Computed values

According to r2SCAN+rVV10, triclinic OsAg₂KCl₈ in P1̄ has an E_hull of 66 meV atom⁻¹, an energy of cohesion of 3.12 eV atom⁻¹, a ρ of 4.12 g/cc and a formation energy with SOC of -0.923 eV atom⁻¹.
At the r2SCAN+rVV10 level, C20H15Br2NO in P-1 shows an absolute value of the nuclear quadrupole coupling constant of nitrogen of 2.73 MHz and a frequency of the uppermost N NQR line of 2.72 MHz.
At the r2SCAN meta-GGA level, hexagonal In₃Cu₂PtSc₃ in P6̄2m shows an electronic DOS at the Fermi energy of 0.51 per eV per atom.
At the r2SCAN meta-GGA level, cubic Pd₂Zr₄N in Fd3̄m shows a N-site Vzz of 0.59 ×10²¹ V/m², an asymmetry parameter of the electric field gradient at N of 0.00, an absolute value of the nuclear quadrupole coupling constant of nitrogen of 0.291 MHz and a frequency of the uppermost N NQR line of 0.218 MHz.
According to r2SCAN meta-GGA, Cu4SnSb in F-43m has an average volume of copper atoms by Bader partitioning of 13.0 Å3, an average volume of tin atoms by Bader partitioning of 19.8 Å3 and an average volume of antimony atoms by Bader partitioning of 21.8 Å3.
At the HSE06 hybrid DFT level, tetragonal Bi₂SnHg in I4̄2d shows a calculated band gap including spin-orbit coupling of 0.00 eV.
At the r2SCAN+rVV10 level, rhombohedral Ac₃PmCs₄S₈ in R3̄m shows an electron density-of-states effective mass of 0.83 m₀, a conduction-band effective DOS at 300 K of 1.9e+19 cm⁻³, an energy separation to the next conduction band of 0.02 eV, a hole mass of 1.9 m₀, an effective hole mass for density of states calculations of 5.9 m₀ and a 300 K effective density of valence-band states NV of 3.6e+20 cm⁻³.
According to r2SCAN+rVV10, tetragonal Bi₂Pt₂Ba in I4/mmm has a heat of formation of -0.6 eV atom⁻¹.
According to r2SCAN meta-GGA, tetragonal Ga₆ZnHf in P4/mmm (remark: metallic, and in good metals electrons carry most of the heat) has a ratio of bulk modulus to shear modulus of 2.33, a longitudinal acoustic velocity of 4.13 km/s, a vt of 2.16 km/s, an average sound velocity of 2.42 km/s, a θ_Debye of 281 K and a minimum lattice thermal conductivity κ_min of 0.72 W m⁻¹ K⁻¹.
At the r2SCAN+rVV10 shifted to the HSE06 gap level, trigonal AgAsSe₂ in P3m1 shows a refractive index in the long-wavelength limit of 3.80, a high-frequency dielectric constant of 14.5, a refractive index at 589 nm of 3.33, a birefringence in the long-wavelength limit of 0.842, a birefringence at a wavelength of 589 nm of 0.434 and a photon energy at which the direct absorption coefficient reaches 1 μm⁻¹ of 0.65 eV.
At the r2SCAN meta-GGA level, orthorhombic AlFeU in Amm2 shows a heat of formation of -0.1 eV atom⁻¹. In the lab, AlFeU (P-62m) shows a formation enthalpy of -74.1 kJ/mol (high-temperature calorimetry).
At the HSE06 hybrid DFT level, monoclinic PaMn₂Li₃Se₆ in C2/m shows a calculated bandgap energy of 2.2 eV.